DFT results

GdPdSi [Pmmn] by DFT (r2SCAN) => volume 19 Å³/atom
NbV2Pd9 [P4/mmm] by DFT (r2SCAN) => states at the Fermi level 0.50 per eV per atom
CsHgNbCl6 [P312] by r²SCAN+rVV10 => quadrupole coupling size (Nb) 1.10 MHz, highest NQR line (Nb) 0.184 MHz, field gradient Vzz (Cl) 7.41 ×10²¹ V/m², field gradient's asymmetry (Cl) 0.43, quadrupole coupling size (Cl) 14.6 MHz, highest NQR line (Cl) 7.53 MHz
SrEu2SbBr3 [P4/mmm] by r²SCAN+rVV10 => reflectance (450 nm) 18 %, reflectance (550 nm) 20 %, reflectance (633 nm) 20 %, reflectance (650 nm) 20 %
Ta5Co [C2/m] by DFT (r2SCAN) => plasma frequency 4.04 eV, rms Fermi velocity 3.96 ×10⁵ m/s, resistivity times mean free path 13.1 ×10⁻¹⁶ Ω m², lowest plasma frequency 2.99 eV, highest plasma frequency 4.97 eV, resistivity times mean free path along best axis 8.74 ×10⁻¹⁶ Ω m²
Y4SnSeS2 [P2/m] by DFT (r2SCAN) => mean Bader charge (Y) 1.72 e, mean Bader charge (Sn) -1.94 e, mean Bader charge (Se) -1.57 e, mean Bader charge (S) -1.69 e
IrSbSe [P21/c] by DFT (r2SCAN) => shear modulus 79.7 GPa, Young's modulus 200 GPa, Poisson ratio 0.26, density 10.4 g/cm³, hydrostatic bulk modulus 136 GPa, universal anisotropy index 0.41 [lab value: IrSbSe (pyrite type, P213): density = 11.04 g/cm³ (298 K, ordered, X-ray density)]
LaPdGeP [P4/nmm] by DFT (r2SCAN) => nearest neighbours (Ge–P) 2.30 Å, nearest neighbours (Pd–Ge) 2.49 Å, nearest neighbours (La–P) 2.99 Å